crystal; case; functional; remark; shortest Al-Ti distance (adsorbate Al, surface Ti) [Å]; shortest adsorbate-surface Al-Al bond length [Å]; shortest Cl-Al distance (adsorbate Cl, surface Al) [Å]; d_max(Al-Cl) within the adsorbate [Å]
AlCl3 adsorbed on Al-terminated γ-TiAl(110) precovered with 3.7 CH3CH(CH3)O per nm²; 1.37 nm² cell; rev-vdW-DF2; "the layer rearranges into a higher form than its reference, and a lower one may exist; an adsorbed state may be short-lived; the search may have missed a lower arrangement of the layer"; 2.75; 2.80; 2.39; 2.50